Cl at the asymmetric 61.9° grain boundary (1 -5 5)/(-7 -1 1) (Σ17) in fluorite CoSi2, lowest-energy configuration from the search, coverage 3.96 nm⁻²
functional: DFT (PBEsol)
remark: not checked against measurements; the solute changed the boundary's structure; counted from an added atom in the bulk, though it's lower there on a host's site; a lower structure may exist
segregation energy from an interstitial site in bulk CoSi2 (negative if bound) (mean per solute atom): -2.12 eV